Computed values

amorphous InGaZnO4 (cooled at 270 K/ps), O atom (bonded to 1 In, 1 Ga and 1 Zn; 2.97 Å from the defect) at interstitial H (charge +1; as a hydroxyl; nearest metals Zn at 2.5 Å, Ga at 2.6 Å, In at 2.6 Å, Zn at 2.9 Å and In at 3.1 Å) by LAK on r2SCAN geometries (remark: such values missed their lab check; a learned potential made the glass) → ¹⁷O quadrupolar coupling constant C_Q -3.52 MHz
gas-phase ligand exchange Ru(Me-amd)2(CO)2 + AlH3 → RuH(Me-amd)(CO)2 + AlH2(Me-amd), Me-amd: N,N'-dimethylacetamidinate by ωB97X-D3(BJ) → R_Ru–N (reacting bond in reactant 1) 2.09 Å, Mayer bond index for the Ru-N bond that reacts in the first reactant 1.02, Hirshfeld charge of Ru in the first reactant 0.42 e, length of the reacting Al–H bond in the second reactant 1.59 Å, MBO(Al–H) for the reacting bond in the second reactant 0.95, Hirshfeld (stockholder) charge of aluminum in the second reactant 0.49 e